Formula  Symmetry  Case  Theory  Remark  Result
B2 ZnGd  -  (110) facet, film thickness 5.1 Å  PBE  -  theoretical band gap 0.00 eV
InBi2SbTe6  -  neutral Sb antisite on the Bi site (SbBi) (site 1 of 2) in a sheet, supercell of 20 atoms  PBEsol  -  height between the outermost atoms 7.356 Å; mean outward shift of the defect site's first shell of neighbours -0.060 Å; largest shift of a host atom 0.094 Å
Ga6AsP2Sb3  P31m  (10-10) surface, 18.7 Å film  PBE  -  surface energy 0.32 J/m²
K2PtC2 (potassium platinum carbide)  P-3m1, no. 164  Au on the Pt site (AuPt), 25% Au-doped, under +2% (0001) epitaxial strain  LDA  doubtful  theoretical widest gap near the Fermi level 0.517 eV
NbGeSb  P4/nmm, no. 129  -  PBEsol  -  formation energy -0.41 eV per atom
NaCl-type potassium hydride  -  (001) facet, film thickness 16.8 Å  PBEsol  doubtful: the cell, or its vacuum, may be too small for this result  theoretical band gap 3.12 eV
CdHgS2 (cadmium mercury sulfide)  R3m, no. 160  (11-20) facet, film thickness 8.4 Å  PBE0@PBE  -  ionization energy 6.81 eV
HfZrCN  R3m  O substituting for N, 25% O  r2SCAN  -  density of states within about 0.4 eV of the Fermi level 0.235 states/eV per atom
Ti-Mo-Ag-Al compound TiMoAg2Al4  P4/mmm, no. 123  Ta on the Mo site (TaMo), 1 of 4 replaced  PBE  -  density of states within about 0.4 eV of the Fermi level 0.631 states/eV per atom; spin polarisation near the Fermi level 20.80 %; net spin moment of the cell 7.524 μB; largest spin moment on one atom 1.095 μB
HgP4 (mercury phosphide)  P2_1/c, no. 14  (010) facet, film thickness 13.0 Å  PBE0@PBE  -  theoretical smallest direct gap 1.737 eV
AgSbI4  P3m1  As substituting for Sb, 1 in 4  PBE+D3(BJ)  -  lattice constant a 4.304 Å; lattice constant c 12.34 Å; mean distance from the doped site to its 6 nearest neighbours 2.983 Å; change in volume per atom -1.469 %
Th-Ni compound ThNi2  Fd-3m, no. 227  Au on the Ni site (AuNi), 1 of 16 replaced  r2SCAN+rVV10  -  substitution energy 0.07 eV
Mg3Cd2Zn3S8  Cmm2  -  PBE  doubtful: it includes the strain energy of another functional's geometry  formation energy -1.00 eV per atom
Ag-Cu-Al compound AgCuAl  C2/m, no. 12  -  PBEsol  -  density of states within about 0.2 eV of the Fermi level 0.272 states/eV per atom
CoSe  P4/nmm  sheet, 2 layers  PBE+D3(BJ)  -  cleavage energy 0.71 J/m²
La6YLuO12  R-3  -  MACE-MPA-0 (machine-learned potential)  -  shear modulus (Hill average) 43.82 GPa; Young's modulus (Hill average) 116.0 GPa; elastic constant C11 184.0 GPa; elastic constant C12 75.07 GPa; elastic constant C13 87.12 GPa; elastic constant C33 132.7 GPa
YAl5N6 (yttrium aluminum nitride)  P3m1, no. 156  Pb on the Al site (PbAl) (site 2 of 5), 1 of 15 replaced  r2SCAN  -  net spin moment of the cell 1 μB; largest spin moment on one atom 0.195 μB
fluorite-type CoSi2  Fm-3m  (110) surface, 7.5 Å film  PBEsol  -  surface energy 1.99 J/m²
GaAlSb2 (gallium aluminum antimonide)  R3m, no. 160  Cd on the Ga site (CdGa), 1 of 7 replaced  PBE  -  theoretical widest gap near the Fermi level 0.250 eV; theoretical gap between filled and empty levels 0.000 eV
PtPdGeSi  P21/m  -  r2SCAN  -  density of states within about 0.2 eV of the Fermi level 0.259 states/eV per atom
hafnium ditelluride  P-3m1, no. 164  sheet, 1 ML  r2SCAN  -  density of states within about 0.2 eV of the Fermi level 0.232 states/eV per atom
thallium gallium telluride  I4/mcm, no. 140  (100) facet, film thickness 8.4 Å  LDA  -  ionization energy 5.53 eV
Au5CuSn6  R-3  neutral Sn vacancy, 24-atom cell  r2SCAN  -  mean outward shift of the defect site's first shell of neighbours -0.003 Å; largest shift of a host atom 0.114 Å
SnGeSiN4  P2_1/m, no. 11  (010) facet, film thickness 6.3 Å  PBE+D3(BJ)  -  ionization energy 5.88 eV